Simulation summary

## a random bcc W0.5V0.5 alloy
r2SCAN results
mean Bader charge on vanadium atoms: 0.57 e
mean Bader charge on tungsten atoms: -0.58 e

## polar orthorhombic (Pca21) HfO2 with V on 6.25% of the cation sites and N on 3.12% of the anion sites, stress-free, one quasi-random Hf30V2O62N2 cell
r²SCAN+rVV10 results
mean qB(V): 2.19 e
mean qB(Hf): 2.73 e
mean qB(O): -1.35 e
mean qB(N): -1.19 e